Compound; Case; Method; net magnetic moment μ [μB/atom]
Zr3Mn3Ge2Si; slab model of the (10-10) surface, about 11 Å thick (on the ordered crystal's own axes), with Sn for the outermost Ge; DFT (PBEsol); 0.68